According to DFT (r2SCAN), the manganese nickel gallium nitride Mn<sub>6</sub>NiGaN<sub>2</sub> (No. 225) has an electric field gradient (EFG) V<sub>zz</sub> at manganese nuclei of -5.95 ×10²¹ V/m², an EFG asymmetry parameter η at the Mn site of 0.70, a magnitude of C<sub>Q</sub>(Mn) of 47.5 MHz, a maximum manganese nuclear quadrupole resonance (NQR) frequency of 13.2 MHz, an electric field gradient (EFG) V<sub>zz</sub> at nickel nuclei of 0.00 ×10²¹ V/m² and an electric field gradient (EFG) V<sub>zz</sub> at gallium nuclei of 0.00 ×10²¹ V/m².
At the r²SCAN+rVV10 level, Ca<sub>2</sub>BN (No. 12) shows an electric field gradient (EFG) V<sub>zz</sub> at boron nuclei of -2.48 ×10²¹ V/m², an EFG asymmetry parameter η at the B site of 0.16, a magnitude of C<sub>Q</sub>(B) of 2.43 MHz, a maximum boron nuclear quadrupole resonance (NQR) frequency of 1.22 MHz, an electric field gradient (EFG) V<sub>zz</sub> at nitrogen nuclei of -1.95 ×10²¹ V/m² and an EFG asymmetry parameter η at the N site of 0.36.
At the r²SCAN+rVV10 level, ZnIn<sub>2</sub>TeS<sub>3</sub> (No. 10) shows an electric field gradient (EFG) V<sub>zz</sub> at zinc nuclei of -2.98 ×10²¹ V/m², an EFG asymmetry parameter η at the Zn site of 0.86, a magnitude of C<sub>Q</sub>(Zn) of 8.79 MHz, a maximum zinc nuclear quadrupole resonance (NQR) frequency of 2.38 MHz, an electric field gradient (EFG) V<sub>zz</sub> at tellurium nuclei of -18.7 ×10²¹ V/m² and an EFG asymmetry parameter η at the Te site of 0.34.
According to DFT (r2SCAN), the neptunium cobalt germanide NpCoGe<sub>2</sub> (No. 63) has an electric field gradient (EFG) V<sub>zz</sub> at cobalt nuclei of -0.64 ×10²¹ V/m², an EFG asymmetry parameter η at the Co site of 0.23, a magnitude of C<sub>Q</sub>(Co) of 6.53 MHz and a maximum cobalt nuclear quadrupole resonance (NQR) frequency of 1.39 MHz.
According to r²SCAN+U, La<sub>4</sub>Cu<sub>2</sub>ZnMoO<sub>12</sub> (No. 12) has an electric field gradient (EFG) V<sub>zz</sub> at copper nuclei of -8.67 ×10²¹ V/m², an EFG asymmetry parameter η at the Cu site of 0.35, a magnitude of C<sub>Q</sub>(Cu) of 46.1 MHz, a maximum copper nuclear quadrupole resonance (NQR) frequency of 23.5 MHz, an electric field gradient (EFG) V<sub>zz</sub> at zinc nuclei of -15.9 ×10²¹ V/m² and an EFG asymmetry parameter η at the Zn site of 0.80.
At the DFT (r2SCAN) level, SrRhPdSnSb (No. 129) shows an electric field gradient (EFG) V<sub>zz</sub> at palladium nuclei of -2.23 ×10²¹ V/m², an EFG asymmetry parameter η at the Pd site of 0.00, a magnitude of C<sub>Q</sub>(Pd) of 35.6 MHz, a maximum palladium nuclear quadrupole resonance (NQR) frequency of 10.7 MHz, an electric field gradient (EFG) V<sub>zz</sub> at tin nuclei of -14.8 ×10²¹ V/m² and an EFG asymmetry parameter η at the Sn site of 0.00.
According to DFT (r2SCAN), Ag<sub>2</sub>WTe<sub>4</sub>O<sub>12</sub> (No. 15) has an electric field gradient (EFG) V<sub>zz</sub> at silver nuclei of 6.68 ×10²¹ V/m², an EFG asymmetry parameter η at the Ag site of 0.33, an electric field gradient (EFG) V<sub>zz</sub> at tungsten nuclei of -9.62 ×10²¹ V/m² and an EFG asymmetry parameter η at the W site of 0.64.
According to DFT (r2SCAN), intermetallic Ti<sub>2</sub>Pt<sub>4</sub>Cu<sub>3</sub> (No. 12) has an electric field gradient (EFG) V<sub>zz</sub> at titanium nuclei of 2.81 ×10²¹ V/m², an EFG asymmetry parameter η at the Ti site of 0.47, a magnitude of C<sub>Q</sub>(Ti) of 16.8 MHz and a maximum titanium nuclear quadrupole resonance (NQR) frequency of 3.51 MHz.
According to DFT (r2SCAN), intermetallic Mg<sub>5</sub>Rh<sub>6</sub>Ga (No. 71) has an electric field gradient (EFG) V<sub>zz</sub> at gallium nuclei of 0.52 ×10²¹ V/m², an EFG asymmetry parameter η at the Ga site of 0.54, a magnitude of C<sub>Q</sub>(Ga) of 2.15 MHz and a maximum gallium nuclear quadrupole resonance (NQR) frequency of 1.13 MHz.
According to r²SCAN+rVV10, BiICl2 (C2/m) has an electric field gradient (EFG) V<sub>zz</sub> at bismuth nuclei of 13.4 ×10²¹ V/m², an EFG asymmetry parameter η at the Bi site of 0.10, a magnitude of C<sub>Q</sub>(Bi) of 137 MHz, a maximum bismuth nuclear quadrupole resonance (NQR) frequency of 22.8 MHz, an electric field gradient (EFG) V<sub>zz</sub> at iodine nuclei of -39.4 ×10²¹ V/m² and an EFG asymmetry parameter η at the I site of 0.14.
At the DFT (r2SCAN) level, the silver gold gallium sulfide AgAuGa<sub>2</sub>S<sub>4</sub> (No. 82) shows an electric field gradient (EFG) V<sub>zz</sub> at silver nuclei of 4.89 ×10²¹ V/m², an EFG asymmetry parameter η at the Ag site of 0.00, an electric field gradient (EFG) V<sub>zz</sub> at sulfur nuclei of -7.70 ×10²¹ V/m², an EFG asymmetry parameter η at the S site of 0.69, a magnitude of C<sub>Q</sub>(S) of 12.9 MHz and a maximum sulfur nuclear quadrupole resonance (NQR) frequency of 6.96 MHz.
At the r²SCAN+rVV10 level, ClO<sub>2</sub>STl (P2<sub>1</sub>, No. 4) shows an electric field gradient (EFG) V<sub>zz</sub> at thallium nuclei of 5.68 ×10²¹ V/m², an EFG asymmetry parameter η at the Tl site of 0.69, an electric field gradient (EFG) V<sub>zz</sub> at sulfur nuclei of -17.4 ×10²¹ V/m², an EFG asymmetry parameter η at the S site of 0.61, a magnitude of C<sub>Q</sub>(S) of 29.3 MHz and a maximum sulfur nuclear quadrupole resonance (NQR) frequency of 15.5 MHz.